Formula	Space group	Functional	Bulk modulus [GPa]
cubic TiRhCoCd	F-43m, No. 216	DFT (r2SCAN)	184
Cd3Mg2S3Te2	I-4m2	DFT (r2SCAN)	50
monoclinic CaPdSn	P21/c, No. 14	DFT (PBEsol)	54
orthorhombic NbAg2	Immm, No. 71	DFT (PBEsol)	158
rhombohedral Hg2Zn5S5Se2	R3m, No. 160	Stillinger-Weber (force field)	81
cubic LaCu5	F-43m, No. 216	vdW-DF-C09	126
rhombohedral TaWCSi	R3m, No. 160	MACE-MPA-0 (machine-learned potential)	167
SrLi4Ge3	P4/mmm	DFT (PBEsol)	32